DFT results

monoclinic HfO₂(1̄11) hydroxylated with 2.3 nm⁻² terminal OH and 2.3 nm⁻² bridging OH, recoil ejection of O from the surface, outward normal impulse on the oxygen atom, bound to the surface via 3 hafnium neighbors and recessed 1.75 Å from the highest atom, recoil energy 10.97 eV, one trajectory in a 1.31 nm² cell at 0 K by r²SCAN molecular dynamics => gain in potential energy (at 4.77 fs) 1.26 eV, gain in potential energy (at 10.07 fs) 3.95 eV, gain in potential energy (at 15.37 fs) 6.13 eV, gain in potential energy (at 23.38 fs) 7.79 eV, gain in potential energy (at 32.38 fs) 8.58 eV, gain in potential energy (at 42.88 fs) 9.01 eV